Calculations on the gas-phase ion-pair formation e⁻ + NiI(NH2) → NiI⁺ + NH2⁻ + e⁻ with PBE0-D3(BJ)//ωB97X-D3(BJ) (remark: not checked against measurements; a ground state's spin is unsure) yield a thermodynamic threshold (T = 0 K) of 10.80 eV.

Calculations on the gas-phase dissociative ionization e⁻ + GeMe(OMe)2 → Ge(OMe)2 + CH3⁺ + 2 e⁻ with ωB97M-V//ωB97X-D3(BJ) (remark: not checked against measurements) yield a thermodynamic threshold (T = 0 K) of 10.66 eV.